Calculated properties

- anatase titanium dioxide in I41/amd, tetragonal, vanadium dopant on a Ti site, charge +2, spin 1/2, about C1 symmetry, nucleus: Ti with 6 O at 1.88 to 2.23 Å, 2.23 Å from the atom with the most spin: DD-PBE0 on HSE06 geometries (remark: hardly checked against measurements for such a metal; a lower, rearranged state exists) ⁴⁷Ti isotropic hyperfine coupling constant 1.92 MHz, A_dip(⁴⁷Ti) (A∥ = A_iso + 2A_dip) 0.06 MHz
- gaseous TaO2F, name: fluorodioxotantalum: G0W0@ωB97X-D3(BJ)//ωB97X-D3(BJ) (remark: not checked against measurements) binding energy of occupied level 7, counted from the highest, with levels of like energy grouped 15.6 eV, binding energy of occupied level 8, counted from the highest, with levels of like energy grouped 16.3 eV, binding energy of occupied level 9, counted from the highest, with levels of like energy grouped 27.7 eV, binding energy of occupied level 10, counted from the highest, with levels of like energy grouped 36.6 eV